We ran DFT-r2SCAN on Na₂NiRuAs₂ (P4̄m2) and found that its calculated density is 5.38 g/cm³, its cohesive energy Ec is 3.57 eV atom⁻¹ and its total DOS at the Fermi energy is 0.557 per eV per atom.
We ran r²SCAN+rVV10 on MgInCl₃ (Pnma) and found that its calculated density is 3.37 g/cm³, its formation energy with respect to competing phases is -2 meV/atom and its cohesive energy Ec is 3.42 eV atom⁻¹.